Computed values

The (001) surface of Zn2InTaN4 (I-42m) was studied in r2SCAN+rVV10, where its ionization potential (IP) equals 5.1 eV. Within DFT (r2SCAN), the (01-12) surface of Mg3NiTi4O12 (R-3) is found to have an ionization potential (IP) of 6.6 eV. the (001) monoclinic MoB2O6 surface (P21) was studied in r2SCAN+U+rVV10, where its ionization potential (IP) equals 8.0 eV. Within r2SCAN+U+rVV10, the (01-12) 3R-copper gallium oxide surface is found to have an ionization potential (IP) of 5.5 eV. the (20-1) monoclinic Ga2AlTe3 surface (C2/m) was studied in r2SCAN+rVV10, where its ionization potential (IP) equals 5.2 eV. Within DFT (r2SCAN), the (010) orthorhombic ScGaSiO5 surface (Pnma) is found to have an ionization potential (IP) of 7.8 eV. Within r2SCAN+rVV10, the (10-10) surface of wurtzite InN (P63mc) is found to have an ionization potential (IP) of 5.3 eV. Within DFT (r2SCAN), the (100) orthorhombic bismuth sulfide surface is found to have an ionization potential (IP) of 5.8 eV. Within r2SCAN+U, the (100) tetragonal cadmium pyrovanadate surface (I41md) is found to have an ionization potential (IP) of 6.5 eV. the (10-10) hexagonal Be4Se3S surface (P63mc) was studied in DFT (r2SCAN), where its ionization potential (IP) equals 6.2 eV. The (110) surface of SrZrW2N6 (C2/c) was studied in DFT (r2SCAN), where its ionization potential (IP) equals 6.0 eV. the (0001) trigonal SrBiSbO6 surface (P312) was studied in DFT (r2SCAN), where its ionization potential (IP) equals 5.3 eV. Within DFT (r2SCAN), the (110) monoclinic ZnSiS3 surface (C2/m) is found to have an ionization potential (IP) of 6.6 eV. the (010) monoclinic Al3BN4 surface (Cm) was studied in DFT (r2SCAN), where its ionization potential (IP) equals 5.5 eV. The (10-1) surface of Sr2ZnO3 (C2/c) was studied in DFT (r2SCAN), where its ionization potential (IP) equals 3.9 eV. Within r2SCAN+rVV10, the (001) surface of Cs2CaH4 (I4/mmm) is found to have an ionization potential (IP) of 3.7 eV. the (001) monoclinic K4ZnSe3 surface (P21/m) was studied in r2SCAN+rVV10, where its ionization potential (IP) equals 3.3 eV. Within r2SCAN+rVV10, the (0001) rhombohedral Sr3Bi2Se6 surface (R-3m) is found to have an ionization potential (IP) of 6.5 eV. the (10-11) trigonal Ca7Mg2Sb2Te6 surface (P-3m1) was studied in r2SCAN+rVV10, where its ionization potential (IP) equals 5.0 eV. the (100) cubic Ba2PdHfO6 surface (Fm-3m) was studied in r2SCAN+rVV10, where its ionization potential (IP) equals 4.0 eV. Within DFT (r2SCAN), the (112) monoclinic Ca9Y2O12 surface (C2/m) is found to have an ionization potential (IP) of 4.2 eV. Within DFT (r2SCAN), the (0001) hexagonal CsScO2 surface (P63/mmc) is found to have an ionization potential (IP) of 1.9 eV. The (001) surface of Sr3AlSb3 (Cmce) was studied in r2SCAN+rVV10, where its ionization potential (IP) equals 3.7 eV. Within r2SCAN+rVV10, the (102) tetragonal HgZn2BeTe4 surface (I-42m) is found to have an ionization potential (IP) of 5.4 eV. Within r2SCAN+rVV10, the (102) tetragonal AgBe2AlTe4 surface (I-42m) is found to have an ionization potential (IP) of 5.4 eV. Within r2SCAN+U, the (0001) surface of α-Al2O3 (R-3c) is found to have an ionization potential (IP) of 6.6 eV. Within r2SCAN+U, the (100) monoclinic Ca4V2O9 surface (P21/c) is found to have an ionization potential (IP) of 6.9 eV. the (001) triclinic Sc2Nb2F13 surface (P-1) was studied in DFT (r2SCAN), where its ionization potential (IP) equals 4.7 eV. the (101) monoclinic Be2B2PN5 surface (C2) was studied in DFT (r2SCAN), where its ionization potential (IP) equals 5.7 eV. the (001) triclinic VO[BO2F(OH)] surface (P-1) was studied in r2SCAN+U+rVV10, where its ionization potential (IP) equals 7.8 eV. the (0001) hexagonal beryllium oxide surface (P63/mmc) was studied in r2SCAN+rVV10, where its ionization potential (IP) equals 7.2 eV. Within r2SCAN+rVV10, the (001) monoclinic Zn2RuCl6 surface (C2/m) is found to have an ionization potential (IP) of 5.8 eV.